DFT results

compound	symmetry	case	method	remark	result
monoclinic zirconia	-	Zr-site Ni (Ni<sub>Zr</sub>), charge -1, spin 1/2, about C1 symmetry, nucleus: O with 1 Ni at 1.86 Å and 2 Zr at 2.07 to 2.08 Å, 1.86 Å from the atom with the most spin	r2SCAN on HSE06 geometries	-	¹⁷O C<sub>Q</sub> -6.04 MHz; site spin magnetisation (Voronoi-cell integration) -0.036 electrons
monoclinic hafnium oxide	P2<sub>1</sub>/c	In-Li pair (In<sub>Hf</sub>–Li<sub>i</sub>), charge +1, spin 1/2, about C1 symmetry, nucleus: O with 2 Hf at 2.06 to 2.13 Å, 1 Li at 2.13 Å and 1 In at 2.15 Å, 4.95 Å from the atom with the most spin	r2SCAN on HSE06 geometries	the sign means little, as η is near 1	¹⁷O C<sub>Q</sub> -2.19 MHz